{"formula": "Pd2Si", "sg": "P-62m", "case": "diffusion of interstitial nitrogen, at the highest-energy saddle point for 3D diffusion, N coordinated by 2 Si and 3 Pd", "xc": "r2SCAN", "shortest N-Si distance [Å]": 1.82, "shortest N-Pd distance [Å]": 2.04, "distance of N from the nearest ideal Pd site [Å]": 1.66, "length of N's hop [Å]": 1.28}